First-principles data

According to TPSSh, Mg2CdHgZn2Te6 in P2, monoclinic has a theoretical smallest direct gap of 1.152 eV.
At the SCAN+rVV10 level, TiCu5 in F-43m shows a volume of 12.2 Å³ per atom.